Calculated properties

We ran r2SCAN molecular dynamics on one impact of a neutral 50 eV Ar atom on rearranged form of bare β-Si3N4(0001) (incident at 75° from the normal, on a line that passes 1.55 Å from N 0.5 Å below the top and 1.64 Å from Si 0.9 Å below the top, slab at 0 K) (remark: not checked against measurements; one trajectory, not a mean) and found that its reflected Ar kinetic energy is 40.59 eV, its final-to-initial energy ratio of scattered Ar is 81.2 %, its polar exit angle θf of scattered Ar, measured from the normal is 71 deg and its deflection angle of the reflected Ar from its incoming direction is 34 deg. We ran r2SCAN molecular dynamics on one impact of a neutral 25 eV Ar atom on F-bearing amorphous Al2O3, rearranged (incident along the surface normal, on a trajectory passing 1.32 Å from the F atom 0.7 Å above the top and 1.45 Å from the Al atom 0.5 Å below the top, substrate at 0 K) (remark: not checked against measurements; one trajectory, not a mean; a learned potential made the glass) and found that its reflected Ar kinetic energy is 3.77 eV, its final-to-initial energy ratio of scattered Ar is 15.1 %, its polar exit angle θf of scattered Ar, measured from the normal is 29 deg and its deflection angle of the reflected Ar from its incoming direction is 151 deg.